Calculated properties

Crystal  Space group  Method  Reciprocal of the direction-averaged inverse hole effective mass [m_0]
SnZnS2  R3m  DFT-LDA  0.442